Computed values

InIrO4 (space group P2/c), neutral O vacancy (V(O))
functional: r2SCAN
change of the net moment by a vacancy: 0.53 μB

Al16Hf15SrTi16 (space group P-3m1)
functional: r2SCAN
shear modulus: 75 GPa
Young's modulus: 181 GPa

magnesium metastannate (MgSnO3) (space group Cmcm)
functional: r2SCAN
energy of formation: -2.17 eV per atom

Pt3Sc2Ti (space group Immm)
functional: r2SCAN+rVV10
volume: 17.4 Å³ per atom